DFT results

With SevenNet-0+D3(BJ) (machine-learned potential), we obtain for monoclinic MgCd2HgTe4 (Pm) (-2.25% uniaxial strain along [010]) an energy relative to the unstrained structure of 1.318 meV/atom and a σ_uniaxial (tensile > 0) of -0.486 GPa.
With PET-OMAD-S+D3(BJ) (machine-learned potential), we obtain for monoclinic zirconium tetraiodide (ZrI4) (C2/c) (-1.5% biaxial strain in the (001) plane) an energy relative to the unstrained structure of 1.973 meV/atom and a mean in-plane stress (negative in compression) of -0.651 GPa.